Calculated properties

Calculations on trigonal AsCuMgPY in P3m1, No. 156 (1/1 SL) with vdW-DF2 yield a V/N of 21 Å³ per atom.